Computed values

formula, space group, system, theory, remark, result
In2KClBr2, I4/mmm, "(110) surface, 12.9 Å slab", HSE06, -, calculated bandgap 2.90 eV
FePt6Cu, P4/mmm, "Ga substituting for Cu, 1 in 4", SOGGA, doubtful, net spin magnetisation per cell 16.37 μ_B
KRbS, Pnma, "(100) surface, 12.2 Å slab", MGGAC, -, ionisation energy 2.71 eV
RhCs4O4, C2/m, "(010) surface, 13.2 Å slab", r2SCAN+D3(BJ)-ATM, -, conduction band minimum below the vacuum level 2.71 eV
In5Rh, I4/mcm, -, PBEsol, -, DOS near E_F (about ±0.4 eV) 0.404 states/eV per atom
Pt4Co3WMo, Cm, -, r²SCAN, doubtful, formation energy per atom -0.16 eV atom⁻¹
Cr2Mg2O7, C2/m, "(110) surface, 9.9 Å slab", HSE06, -, conduction band minimum below the vacuum level 4.20 eV
AlGa2Ni3, P-3m1, "(11-20) surface, 8.1 Å slab", r²SCAN, -, work function 4.84 eV
AuPd2Fe, P4/mmm, "(110) surface, 3.9 Å slab", BLYP, -, work function 4.47 eV
MoTaN, P4/nmm, -, LDA, -, calculated bandgap 0.00 eV
Sn4AuCo2, R-3m, -, LAK, -, DOS near E_F (about ±0.4 eV) 0.526 states/eV per atom
In3AlZr8, Imm2, -, PBEsol, -, calculated bandgap 0.00 eV
AlTi4C2S, P-6m2, "(11-20) surface, 7.8 Å slab", HSE06, doubtful: it includes the strain energy of another functional's geometry, E_surf 2.50 J m-2
PdPt2IrSi4, Pm, "germanium dopant on a silicon site (Ge_{Si}) (site 4 of 4), 6.25% Ge-doped", PBEsol, -, DOS near E_F (about ±0.4 eV) 0.233 states/eV per atom
Ni4La2GeSb3, P-4m2, "bismuth dopant on an antimony site (Bi_{Sb}) (4-fold site), 1 in every 12 substituted", MS0, -, DOS near E_F (about ±0.4 eV) 0.511 states/eV per atom
Pt2Sn2SSe7, P1, "neutral selenium-on-platinum antisite (Se_{Pt}) (next to 6 Se), 36-site supercell, all Δμ = 0 relative to the elemental phases", vdW-DF2, doubtful: it includes the strain energy of another functional's geometry, energy of formation 1.94 eV
Al8Pd6PtAgSr4, I-42m, -, r²SCAN, -, formation energy per atom -0.75 eV atom⁻¹
Sr2PAt, R-3m, "neutral astatine-on-phosphorus antisite (At_{P}), 28-atom supercell", r²SCAN, doubtful, net spin magnetisation per cell 0.152 μ_B; maximum site-projected spin moment 0.004 μ_B
Bi3Y4, I-43d, "cadmium dopant on a bismuth site (Cd_{Bi}), 1 in every 12 substituted", optB88-vdW, -, DOS near E_F (about ±0.4 eV) 0.919 states/eV per atom
ZnKP, P63/mmc, "tellurium dopant on a phosphorus site (Te_{P}), 1 in every 8 substituted", PET-MAD-S 1.6+D3(BJ) (machine-learned potential), -, substitution energy 0.04 eV
Ru3Ta, Pm-3m, -, HSE06, -, DOS near E_F (about ±0.4 eV) 0.855 states/eV per atom
Cr2As, P4/nmm, -, LDA, doubtful: it includes the strain energy of another functional's geometry, formation energy per atom -0.04 eV atom⁻¹
MnZnSiO5, P-1, "neutral oxygen vacancy (V_{O}) (site 5 of 5), 32-atom supercell", WC, not the ground state, net spin magnetisation per cell 14 μ_B; maximum site-projected spin moment 3.638 μ_B
Ni5PdFe4Mn2, P2/m, -, HSE06, -, DOS near E_F (about ±0.4 eV) 0.370 states/eV per atom; DOS spin polarization near E_F -39.20 %; maximum site-projected spin moment 3.824 μ_B